First-principles data

Crystal, Case, Method, Remark, Result
SiO2 on Si(001) (model 3), "regular Si-Si bond with added O (charge 0; 1.5 Å into the Si from the interface; nearest its centre are O at 0.4 Å, Si at 1.5 Å and Si at 1.5 Å) in a stack", PBEsol on HSE06 geometries, atoms' shifts narrowly missed their lab check; one small model of the interface, "defect-induced O 1s BE shift in the initial-state approximation (one atom, 5.0 Å from the defect center) -0.08 eV; defect-induced Si 2p BE shift in the initial-state approximation (one atom, 5.1 Å from the defect center) -0.06 eV"
a-HfO2/a-In3GaZn2O8 stack, "O vacancy (charge 0; 4.0 Å into the amorphous In3GaZn2O8 from the interface; nearest its centre are O at 1.5 Å, In at 2.0 Å and Zn at 2.1 Å) in a stack", PBEsol on HSE06 geometries, atoms' shifts narrowly missed their lab check; one small model of the interface; includes a wider rearrangement of the stack; atoms move off their sites; the defect has rebonded away from its first site, "initial-state O 1s core-electron binding energy shift (ΔCEBE) induced by the defect on one atom lying 3.5 Å from its centre, the higher in value of 2 classes at that radius 0.05 eV; initial-state contribution to the defect-induced O 1s binding-energy shift ΔE_B of an individual atom 3.6 Å from the defect center (algebraically 3rd highest of 3 distinct shifts at that distance) 0.10 eV; defect-induced O 1s XPS binding energy shift in the initial-state approximation for an atom located 3.6 Å from the center of the defect, ranked 2nd of the 3 types there in descending order of value 0.31 eV; defect-induced initial-state O 1s binding-energy shift for one atom 3.6 Å from the defect center (highest value among 3 site types at that distance) 0.45 eV; defect-induced In 3d BE shift in the initial-state approximation (one atom, 3.6 Å from the defect center) 0.22 eV"